At the PBEsol+DMFT level, tetragonal Fe1 Hf3 Ir2 in P4/mmm, #123 (+1.2% (001) biaxial strain) shows a largest paramagnetic-state d-shell local moment at long times of 0.969 Bohr magnetons, a largest unscreened (instantaneous) d-shell local moment of 1.867 Bohr magnetons and a mass enhancement m*/m of 1.906.
At the HSE06 level, monoclinic Al1 Nb2 O8 V1 in Cm, #8 (AFM, alternating (001) planes) shows a calculated band gap of 2.7 eV.
At the LDA level, Cs2Rb2HgSb2 in R-3m shows a min. optical phonon freq. at Γ (imag. as negative) of 20.92 1/cm.
At the HSE06 level, Zn2TiO4 in I4/mmm shows a volumetric mass density of 5.222 g cm⁻³, a mean nearest-neighbour distance of 1.869 Å, a cell parameter a of 3.859 Å, a c-axis length of 10.36 Å and an average first-shell bond length around the Zn site of 1.838 Å. Experimentally, Zn2TiO4 (spinel, Fd-3m) has a density of 5.12 g/cm³.